Calculated properties

| Formula | Symmetry | System | Theory | Result |
|---|---|---|---|---|
| Cd1 Cu2 Ge1 Te4 | I-4 | -4.5% biaxial strain in the (001) plane, other dimensions held | vdW-DF2 | strain-induced change in total energy 35.74 meV/atom; ⟨σ∥⟩ (tension positive) -4.296 GPa |
| Hf1 N2 W1 | P-6 | +1.6% biaxial strain in the (10-10) plane | MACE-MPA-0 (machine-learned potential) | V/N 11.6 Å3/atom |